BeZnSe2 (space group P-4m2) (+1% uniaxial strain along [001]) was studied in SOGGA, where its average volume per atom equals 19.4 Å^3/atom.

PtRu₂Sc₃ (space group #65) was studied in r²SCAN, where its density ρ equals 8.859 g cm⁻³, its avg. NN distance r_NN equals 2.755 Å, its a-axis length equals 4.536 Å, its b equals 13.52 Å, its lattice constant c equals 3.254 Å and its avg. NN distance at the Pt site (8 neighbors) equals 2.810 Å.

Within HSE06, Co2AlSi (space group Fm-3m) (-0.8% biaxial strain in the (110) plane) is found to have a min. optical phonon freq. at Γ (imag. as negative) of 258.0 1/cm.

Within PET-MAD-S 1.6 (machine-learned potential), AuSrSi (space group #119) (remark: without LO-TO splitting) is found to have a highest optical phonon frequency at Γ of 328 1/cm.

Within PET-OMAD-S+D3(BJ) (machine-learned potential), KNa2SbSeS3 (space group Cm) is found to have a bulk modulus K of 24 GPa.

CuRb₂Br₃Cl (space group #38) was studied in HSE06 (remark: not the ground state), where its formation energy per atom equals -1.40 eV atom⁻¹.

Within MACE-MPA-0 (machine-learned potential), ZnRhSr₂ (space group #160) is found to have a Hill shear modulus of 11.13 GPa, an aggregate Young's modulus Y (VRH) of 28.69 GPa, a single-crystal elastic constant C11 of 58.30 GPa, a single-crystal elastic constant C12 of 28.74 GPa, a single-crystal elastic constant C13 of 7.04 GPa and a single-crystal elastic constant C33 of 26.88 GPa.

Hf2CN (space group Pmma) was studied in r²SCAN, where its mean density of states in a window of roughly ±0.2 eV centred on E_F equals 0.340 states/eV per atom.

Within PBEsol, PbHOBr (space group #186) is found to have an average volume per atom of 19.7 Å^3/atom.

Within HSE06, B₄PAsSb₂ (space group #25) (remark: without LO-TO splitting) is found to have a highest optical phonon frequency at Γ of 727 1/cm.

Within PBEsol, MgVO3 (space group Cmcm) is found to have a max. atomic spin moment m_s of 0.754 μ_B.

cubic LuH₂ (shear strain of +4.5% between the [001] and [110] directions) was studied in PET-OMat-S (machine-learned potential), where its strain energy equals 5.573 meV atom⁻¹ and its τ equals 3.770 GPa.

Mg3CdPt4In4 (space group P-43m) was studied in r²SCAN, where its formation energy per atom equals -0.63 eV atom⁻¹.

Ti4Mg3 (space group P6/mmm) (on the lattice of Ti4Al3) was studied in PET-MAD-S 1.6 (machine-learned potential) (remark: without LO-TO splitting), where its highest optical phonon frequency at Γ equals 539 1/cm.

Within GFN1-xTB (tight binding), 2H-WS₂ (+0.75% equibiaxial strain in (0001)) (remark: doubtful: it relaxed to a cell whose proportions differ from the given one's by over 8%) is found to have a strain energy of 1.408 meV atom⁻¹ and a half-trace of the in-plane stress tensor (compression negative) of 1.732 GPa.

AlGa₂P₂As (space group #164) was studied in HSE06, where its mean density of states in a window of roughly ±0.2 eV centred on E_F equals 0.279 states/eV per atom.

ScSr₂PO₆ (space group #225) was studied in HISS+SOC, where its theoretical smallest valence-to-conduction band gap at the same k-point equals 6.590 eV.

Within revTPSS, PbCuRhTi (space group #216) is found to have a formation energy per atom of -0.18 eV atom⁻¹.

Cd3HgSTe3 (space group Pm) was studied in rSCAN, where its theoretical band gap equals 0.47 eV.

Within TM, AlMnAgTe₃ (space group #8) (remark: not the ground state) is found to have a max. atomic spin moment m_s of 4.305 μ_B.

Within LDA, PtCoO2 (space group R-3m) is found to have an average volume per atom of 9.9 Å^3/atom.

ZrZnAl2 (space group P4/mmm) (at 1.5 GPa) was studied in PBEsol, where its theoretical band gap equals 0.00 eV.

Cu₂MgGeTe₃Se (space group #8) was studied in PBEsol, where its bulk modulus K equals 54 GPa.

TiSn₂Te₆ (space group #164) was studied in r²SCAN+D3(BJ), where its density ρ equals 6.295 g cm⁻³, its avg. NN distance r_NN equals 2.889 Å, its a-axis length equals 4.027 Å, its lattice constant c equals 19.74 Å and its avg. NN distance at the Sn site (6 neighbors) equals 2.926 Å.